First-principles data

crystal; case; theory; remark; result
MgCp2 adsorbed on bare Mo(110); coverage 0.89 per nm², intact; vdW-DF2; "the same calculation in r2SCAN+rVV10 missed its lab check; partly dissociated, with a bond stretched by over 18%"; adsorption energy, negative when adsorption is favourable -1.02 eV
N adatom on a bare GaN(101̄0) slab; coverage 1.01 per nm²; ωB97M-V//r2SCAN+rVV10; "not checked against measurements; at best metastable, as a reacted form is lower in r2SCAN+rVV10; a bond of the surface opens"; "adsorption energy, negative when adsorption is favourable -1.92 eV; binding energy relative to ½ N₂ (negative = more stable than ½ N₂) 3.08 eV"
BuNH2 adsorbed on amorphous SiO2 with 4.1 F per nm²; coverage 0.69 per nm², intact; rev-vdW-DF2//r2SCAN+rVV10; "not checked against measurements; distant slab atoms move, so it may depend on the cell's size; one small patch, and a learned potential made the glass; the surface is metastable, as it has a lower form"; adsorption energy, negative when adsorption is favourable -0.83 eV
H₂S/β-Si₃N₄(0001) with 6.0 nm⁻² Si–H and 6.0 nm⁻² NH; coverage 0.67 per nm², intact; HSE06-D3//r2SCAN+rVV10; not checked against measurements; adsorption energy, negative when adsorption is favourable -0.33 eV
Hf(NEtMe)4 adsorbed on TiN(111), with a full layer of NH in the places of the next N; coverage 0.68 per nm², intact; r2SCAN+rVV10; "not checked against measurements; an idealized termination"; adsorption energy, negative when adsorption is favourable -0.97 eV
HMe-amd adsorbed on Al-terminated θ-CuAl2(001); HMe-amd: N,N'-dimethylacetamidine; RPBE//rev-vdW-DF2; the same calculation in rev-vdW-DF2 missed its lab check; "surface binding energy of the adsorbate, Eb (negative if bound) -0.78 eV; energy of formation from CH₄(g), NH₃(g) and H₂(g) 4.54 eV"
H2O adsorbed on bare monoclinic HfO2(001); coverage 0.95 per nm², intact; RPA+rSE@PBEsol//r2SCAN+rVV10; "not checked against measurements; the surface is metastable, as it has a lower form; at best metastable, as a reacted form is lower in r2SCAN+rVV10"; adsorption energy, negative when adsorption is favourable -1.62 eV
SF4 adsorbed on bare Co(0001); coverage 1.19 per nm², intact; rev-vdW-DF2; "the same calculation in r2SCAN+rVV10 missed its lab check; at best metastable, as a reacted form is lower in r2SCAN+rVV10"; adsorption energy, negative when adsorption is favourable -0.90 eV
Al(CH₂CHCH₂)(N(CH₃)₂)2 on the Al/Co-terminated CoAl(110) surface; -; rev-vdW-DF2; "this method missed its lab check; the program warned about an electronic state"; "surface binding energy of the adsorbate, Eb (negative if bound) -3.39 eV; formation energy referenced to solid Al and gas-phase CH₄, NH₃ and H₂ 3.28 eV"
NH₃/Ge(100) adsorption system, bare p(2×2) substrate with buckled dimers; coverage 0.78 per nm², intact; RPA+rSE@PBEsol//r2SCAN+rVV10; this method missed its lab check; adsorption energy, negative when adsorption is favourable -1.13 eV
SiH₂I₂(ads) on CoSi₂(111) with Si termination; -; r2SCAN+rVV10//rev-vdW-DF2; the same calculation in rev-vdW-DF2 missed its lab check; "surface binding energy of the adsorbate, Eb (negative if bound) -0.53 eV; energy of formation from HI(g), SiH₄(g) and H₂(g) -1.94 eV"
SiHMe3 adsorbed on Si(111), with one H on each top Si atom; coverage 0.87 per nm², intact; RPBE-D3//r2SCAN+rVV10; not checked against measurements; adsorption energy, negative when adsorption is favourable -0.28 eV
MeNH2 adsorbed on hydroxylated α-Al2O3(0001), with 15.3 bridging OH per nm²; coverage 0.73 per nm², intact; RPBE-D3//r2SCAN+rVV10; not checked against measurements; adsorption energy, negative when adsorption is favourable -0.56 eV
(CH3)2NH adsorbed on the clean Ta(110) surface; coverage 0.81 per nm², intact; r2SCAN+rVV10; this method missed its lab check; adsorption energy, negative when adsorption is favourable -1.44 eV
SiHCl₃ adsorption complex on clean Ru(0001); coverage 0.99 per nm², intact; vdW-DF2; "the same calculation in r2SCAN+rVV10 missed its lab check; at best metastable, as a reacted form is lower in r2SCAN+rVV10"; adsorption energy, negative when adsorption is favourable -0.39 eV
atomic Br adsorbed on Si-terminated hexagonal MoSi2(10-11); -; optB88-vdW//rev-vdW-DF2; "the same calculation in rev-vdW-DF2 missed its lab check; the surface itself rearranges"; "surface binding energy of the adsorbate, Eb (negative if bound) -3.12 eV; formation energy ΔEf with respect to gaseous HBr and H₂ -1.49 eV"
Ti(N(CH3)2)4 adsorbed on Si-terminated C54-TiSi2(111) precovered with 8.8 Si per nm²; 1.82 nm² cell; rev-vdW-DF2; "this method missed its lab check on clean surfaces; the search may have missed a lower arrangement of the layer"; surface binding energy of the adsorbate, Eb (negative if bound) -1.67 eV
Ir(MeCp)(chd) adsorbed on Ir(211); chd: 1,3-cyclohexadiene; RPBE//rev-vdW-DF2; "the same calculation in rev-vdW-DF2 missed its lab check; some starts fell apart, so it may be short-lived"; "surface binding energy of the adsorbate, Eb (negative if bound) -1.95 eV; ΔEf (vs. Ir(s), CH₄(g), H₂(g)) 13.07 eV"
adsorbed CO on Pt(111); -; RPBE//rev-vdW-DF2; the same calculation in rev-vdW-DF2 missed its lab check; "surface binding energy of the adsorbate, Eb (negative if bound) -1.41 eV; energy of formation from CH₄(g), H₂O(g) and H₂(g) 1.31 eV"
RuF₄ adsorbed at the Ru/Si-terminated (110) face of CsCl-type RuSi; -; RPBE//rev-vdW-DF2; the same calculation in rev-vdW-DF2 missed its lab check; "surface binding energy of the adsorbate, Eb (negative if bound) -2.31 eV; ΔEf (vs. Ru(s), HF(g), H₂(g)) 1.26 eV"
1,3-dimethylimidazol-2-ylidene adsorbed on Si0.5Ge0.5(100)-(2×1), with one H on each dimer atom; coverage 0.82 per nm², intact; HSE06-D3//r2SCAN+rVV10; "not checked against measurements; one random arrangement of the alloy; at best metastable, as a reacted form is lower in r2SCAN+rVV10; a bond of the surface opens"; adsorption energy, negative when adsorption is favourable -0.82 eV
RuO4 adsorbed on hydroxylated wurtzite ZnO(10-10), with 3.0 terminal OH, 3.0 bridging OH and 3.0 H2O per nm²; coverage 0.75 per nm², intact; ωB97M-V//r2SCAN+rVV10; not checked against measurements; adsorption energy, negative when adsorption is favourable -0.51 eV
SiHMe3 adsorbed on bare β-Ga2O3(010); coverage 0.73 per nm², intact; ωB97M-V//r2SCAN+rVV10; "not checked against measurements; the surface is metastable, as it has a lower form; at best metastable, as a reacted form is lower in r2SCAN+rVV10"; adsorption energy, negative when adsorption is favourable -1.12 eV
SiHF₃/NiSi(010) (Ni/Si-terminated, axis convention b < a < c); -; optB88-vdW//rev-vdW-DF2; "the same calculation in rev-vdW-DF2 missed its lab check; some starts fell apart, so it may be short-lived"; "surface binding energy of the adsorbate, Eb (negative if bound) -0.40 eV; energy of formation from HF(g), SiH₄(g) and H₂(g) -4.46 eV"
SiCl₄ adsorbed on 4H-SiC(0001) with monolayer H termination of the top Si atoms; coverage 1.02 per nm², intact; RPBE-D3//r2SCAN+rVV10; not checked against measurements; adsorption energy, negative when adsorption is favourable -0.31 eV
Ta((CH3)3CN)(N(CH3)2)3 adsorbed on Si-terminated TaSi2(10-12); -; r2SCAN+rVV10//rev-vdW-DF2; the same calculation in rev-vdW-DF2 missed its lab check; "surface binding energy of the adsorbate, Eb (negative if bound) -2.58 eV; formation energy referenced to solid Ta and gas-phase CH₄, NH₃ and H₂ 6.29 eV"
MoO₂Cl₂ on AlN(0001) with 75% of top Al sites capped by NH₂ and 25% by NH₃; coverage 1.00 per nm², intact; HSE06-D3//r2SCAN+rVV10; "not checked against measurements; the slab has an unscreened polarization field"; adsorption energy, negative when adsorption is favourable -0.74 eV
adsorbed cyclic C(CH₂CH₃)CH₂CH₂CH₂CH on the IrAl(110) surface exposing both Al and Ir; -; optB88-vdW//rev-vdW-DF2; the same calculation in rev-vdW-DF2 missed its lab check; "surface binding energy of the adsorbate, Eb (negative if bound) -1.18 eV; formation energy ΔEf with respect to gaseous CH₄ and H₂ 4.70 eV"